Calculated properties

gas-phase reaction Si(CH3)3(OCH3) + Si(OH)2(OSiH3)2 → Si(CH3)3(OSi(OH)(OSiH3)2) + CH3OH, second reactant: a molecular model of a geminal silanol; surface modeled: silica by transition-state theory with Eckart tunneling on ωB97M-V//ωB97X-D3(BJ) (remark: not checked against measurements) => log10 P_rxn (per collision, T = 100 °C, high-pressure limit) -20.6, log10 P_rxn (per collision, T = 200 °C, high-pressure limit) -17.9, log10 P_rxn (per collision, T = 300 °C, high-pressure limit) -16.1, log10 P_rxn (per collision, T = 400 °C, high-pressure limit) -14.9